compound; theory; remark; ionic part of the static dielectric constant
amorphous Ga-Zn oxide (Ga:Zn = 1:2); DFT (r2SCAN); "a learned potential made the glass; sensitive to soft modes"; 7.3
amorphous InGaZnO4 of low density (4.75 g/cm³); DFT (r2SCAN); "a learned potential made the glass; sensitive to soft modes"; 5.0